Computed values

1. clean (111) surface of bixbyite Sc$_{2}$O$_{3}$, ligand transfer O* + Hacac → O-H* + acac*, which hands acac to a top Sc atom (originally bonded to 5 O), 1.67 nm² surface cell: RPBE//r2SCAN+rVV10 (remark: not checked against measurements; a lower path may exist) E$_{a}$ from the adsorbed state 0.10 eV, E$_{TS}$ relative to the separated reactants 0.19 eV, activation barrier in the reverse direction 0.63 eV, overall barrier height, max(E$_{j}$ − E$_{i}$) for state j after state i 0.19 eV
2. clean (001) surface of germanium with 2×1 periodicity, reaction H2Se(g) → SeH* + H* (dissociative adsorption) at neighbouring atoms of two dimers in one row (bare Ge and bare Ge), 2.56 nm² surface cell: rev-vdW-DF2//r2SCAN+rVV10 (remark: r2SCAN+rVV10 missed its lab check on barriers) E$_{a}$ from the adsorbed state 0.10 eV, TS energy vs. separated reactants -0.64 eV, ΔE‡_rev 0.75 eV
3. clean GaN:Mg (10$\bar{1}$0) (one Mg on the closest like outermost-layer site not bonded to the site of interest), reaction NH3(g) → NH2* + H* (dissociative adsorption; NH2 goes to the Ga atom and H to the N atom) at two bonded surface atoms (bare Ga and bare N), 1.32 nm² surface cell: r2SCAN+rVV10 (remark: this method missed its lab check on barriers; the adsorbed state is at another site) E$_{a}$ from the adsorbed state 0.93 eV
4. (10$\bar{1}$0) face of beta-Si$_{3}$N$_{4}$ carrying 4.5 NH$_{2}$ and 4.5 NH groups per square nanometer, etch step (*N)2Si(OH)2 + H2O(g) + H2O(g) → (*N)Si(OH)3 + *NH + H2O(g) (H2O breaking the Si-N back bond, with a second H2O as the proton's relay; once the site has reacted with 1 H2O), 1.32 nm² surface cell: HSE06-D3(BJ)//r2SCAN+rVV10 (remark: r2SCAN+rVV10 missed its lab check on barriers) E$_{a}$ (from the adsorbed state) 2.75 eV, E$_{TS}$ (relative to separated reactants) 1.38 eV, reverse barrier from the adsorbed products 2.07 eV
5. (101) surface of α-cristobalite SiO$_{2}$ with 4.9 Q³ silanols per nm², reaction La-O-H* + GaMe3 → La-O-GaMe2* + CH4 (next cycle's ligand exchange; following O-H* + LaCp3 → O-La(C5H5)2* + CpH and then O-La(C5H5)2* + H2O → O-La(C5H5)(OH)* + CpH and then O-La(C5H5)(OH)* + H2O → O-La(OH)2* + CpH; the grafted La is bonded to two O and two OH of the surface), 1.63 nm² supercell: RPBE//r2SCAN+rVV10 (remark: r2SCAN+rVV10 missed its lab check on barriers; the starting surface has a lower form) activation energy E$_{a}$ measured from the adsorbed state 1.07 eV, energy of the transition state with respect to the infinitely separated reactants 0.80 eV, reverse barrier from the adsorbed products 1.36 eV
6. hydroxylated (0001) surface of hexagonal La$_{2}$O$_{3}$ with 10.0 OH groups per nm², reaction OH* + H2O2 → OOH* + H2O (surface group's replacement), 1.20 nm² surface cell: RPBE//r2SCAN+rVV10 (remark: not checked against measurements; a higher saddle may lie on the way; the barrier may be largely the molecule's release from another site; the product isn't quite the equation's) E$_{a}$ from the adsorbed state 0.38 eV, TS energy vs. separated reactants -0.16 eV, reverse barrier from the adsorbed products 0.00 eV, effective energy barrier including the desorption step (largest climb from any state to any later state) 0.38 eV
7. otherwise H-covered Ge(001)-2×1, reaction SiHCl3(g) → SiHCl2* + Cl* (dissociative adsorption; SiHCl2 goes to the Ge atom and Cl to the B atom) at the two atoms of one dimer (bare Ge and bare B), 2.56 nm² cell: HSE06-D3(BJ)//r2SCAN+rVV10 (remark: r2SCAN+rVV10 missed its lab check on barriers) E$_{a}$ from the adsorbed state 0.43 eV, TS energy vs. separated reactants -0.13 eV, overall kinetic barrier (largest cumulative energy climb between any state and a later one) 0.43 eV
8. amorphous Ta2O5 with 4.7 OH per nm², reaction O-H* + O-AlMe2* → (O)2AlMe* + CH4 (later ligand exchange; following O-H* + AlMe3 → O-AlMe2* + CH4; the grafted Al is bonded to one O and one OH of the surface), 1.27 nm² cell: ωB97M-V//r2SCAN+rVV10 (remark: r2SCAN+rVV10 missed its lab check on barriers; one patch of a glass that a learned potential made) activation energy 1.17 eV, reverse barrier from the adsorbed products 1.44 eV
9. GaN(10$\bar{1}$0) surface with one NH$_{2}$ on every surface Ga atom and one H on every surface N atom, etch step *Ga + *NH + HF(g) + NH3(g) → *Ga-F + *NH-H + NH3(g) (HF splitting its H-F bond over Ga and NH, with NH3 as the proton's relay), 0.99 nm² surface cell: RPBE//r2SCAN+rVV10 (remark: not checked against measurements; a barrierless path may exist; a higher saddle may lie on the way; other bonds change too; the saddle covers only a later part of the step) barrier from an intermediate, ΔE$_{a}$ 0.68 eV, E$_{TS}$ (relative to separated reactants) 0.22 eV, overall E$_{a}$ (max. rise from any state to a later one, incl. desorption) 1.01 eV
10. Si(100)-(2×1), with one Br on each dimer atom, etch step (*Si)2(*SiBr)SiBr + H2O(g) + H2O(g) → (*Si)2(*SiBr)Si(OH) + HBr(g) + H2O(g) (H2O replacing Br, with a second H2O as the proton's relay), 1.18 nm² cell: r2SCAN+rVV10 (remark: this method missed its lab check on barriers) E$_{a}$ (from the adsorbed state) 0.52 eV, E$_{TS}$ (relative to separated reactants) -0.11 eV, reverse barrier from the adsorbed products 0.61 eV, overall E$_{a}$ (max. rise from any state to a later one, incl. desorption) 0.84 eV
11. otherwise bare GaN(10$\bar{1}$0), reaction CH3* + H* → CH4(g) (recombinative desorption) at two bonded surface atoms (B-CH3 and N-H), 1.32 nm² surface cell: RPBE//r2SCAN+rVV10 (remark: r2SCAN+rVV10 missed its lab check on barriers) activation energy 2.06 eV, reverse barrier from the adsorbed products 2.05 eV
12. 2×1-reconstructed Si(001) surface with its top layer of Ge, otherwise clean, reaction SnH2* → SnH* + H* (decomposition of an adsorbed fragment; the group's H moves to a surface Ge atom that is bonded to its site) bridging neighbouring atoms of two dimers in one row (Ge and Ge), 2.36 nm² supercell: rev-vdW-DF2//r2SCAN+rVV10 (remark: r2SCAN+rVV10 missed its lab check on barriers; the reference surface relaxed to a lower form) activation energy 0.47 eV, barrier ΔE‡ to the back reaction 0.83 eV
13. clean GaAs(110), strained by +3.0% in its plane, reaction Ga(CH3)3(g) → Ga(CH3)2* + CH3* (dissociative adsorption; Ga(CH3)2 goes to the As atom and CH3 to the Ga atom) at two bonded surface atoms (bare Ga and bare As), 1.44 nm² cell: r2SCAN+rVV10 (remark: this method missed its lab check on barriers; no saddle was found; the barrier from the intact adsorbed state is unknown) E$_{a}$ from the start of the path 0.00 eV
14. hydroxylated HfO$_{2}$($\bar{1}$11) of the monoclinic phase, with 2.3 terminal and 2.3 bridging OH groups per nm², reaction O-H* + Si3H8 → O-SiH2(SiH3)* + SiH4 (first ligand exchange), 1.31 nm² supercell: r2SCAN+rVV10 (remark: this method missed its lab check on barriers) activation energy E$_{a}$ measured from the adsorbed state 0.91 eV, energy of the transition state with respect to the infinitely separated reactants 0.03 eV, reverse barrier from the adsorbed products 1.89 eV, overall E$_{a}$ (max. rise from any state to a later state, incl. desorption) 0.91 eV
15. wurtzite ZnO(0001) with a bridging hydroxyl coverage of 5.6 OH/nm², reaction O-H* + AlMe2(OiPr) → O-AlMe(OiPr)* + CH4 (first ligand exchange), 1.08 nm² surface cell: HSE06-D3(BJ)//r2SCAN+rVV10 (remark: r2SCAN+rVV10 missed its lab check on barriers; the polar slab has an unscreened field) activation energy referenced to an intermediate 1.16 eV, TS energy vs. separated reactants -2.40 eV, E$_{b}$,rev from an intermediate state 1.61 eV
16. α-Al$_{2}$O$_{3}$(0001), hydroxylated, 15.3 bridging OH groups/nm², reaction O-H* + Cu(hfac)2 → O-Cu(hfac)* + Hhfac (first ligand exchange), 1.37 nm² surface cell: rev-vdW-DF2//r2SCAN+rVV10 (remark: r2SCAN+rVV10 missed its lab check on barriers; crowded by its periodic images) E$_{a}$ from the adsorbed state 1.23 eV, TS energy vs. separated reactants -0.39 eV, reverse barrier from the adsorbed products 0.14 eV